DFT results

| formula | symmetry | theory | remark | energy of mixing from MgGeP2 and MgGeAs2 in the I-42d structure [meV/atom] |
|---|---|---|---|---|
| orthorhombic MgGeAsP | I2<sub>1</sub>2<sub>1</sub>2<sub>1</sub> | HSEsol | doubtful: it includes the strain energy of another functional's geometry | 4.454 |